formula & case & method & remark & total cross section for ionization by electron impact at 200 eV [Å²] & total cross section for ionization by electron impact at 500 eV [Å²] & total cross section for ionization by electron impact at 1000 eV [Å²] \\
\hline
gaseous CH3CF3 & name: 1,1,1-trifluoroethane & binary-encounter-Bethe (BEB) theory on G0W0 levels//ωB97X-D3(BJ) & not checked against measurements & 6.92 & 4.50 & 2.85 \\
gaseous B2H6 & name: diborane & binary-encounter-Bethe (BEB) theory on G0W0 levels//ωB97X-D3(BJ) & not checked against measurements & 4.49 & 2.55 & 1.53 \\
gaseous BeH2 & name: beryllium dihydride & binary-encounter-Bethe (BEB) theory on G0W0 levels//ωB97X-D3(BJ) & not checked against measurements & 1.97 & 1.09 & 0.645 \\
gaseous c-C5F10 & name: decafluorocyclopentane & binary-encounter-Bethe (BEB) theory on G0W0 levels//ωB97X-D3(BJ) & not checked against measurements & 16.9 & 11.4 & 7.29 \\